Calculated properties

According to PBEsol+DMFT, a neutral cobalt vacancy in RuRh2Co [P4/mmm] (32-atom cell) has a largest screened d-shell local moment in the paramagnetic phase of 1.136 Bohr magnetons and a max. d-shell μ_inst of 1.781 Bohr magnetons.
At the PBEsol level, Cs4Au2Cu2TeSe2S [P1] (remark: doubtful: it relaxed to a cell whose proportions differ from the given one's by over 8%) shows a compression modulus of 15 GPa.
At the r2SCAN level, a neutral nitrogen vacancy (site 3 of 6) in InGa2Al5N8 [Pmm2] (32-atom cell) shows a mean outward displacement of first-shell atoms from the defect site of -0.002 Å and a largest displacement of a host atom of 0.267 Å.
According to HSE06, Pd7Cu3 [C2/m] has a DOS within ~0.4 eV of EF of 0.604 states/eV per atom.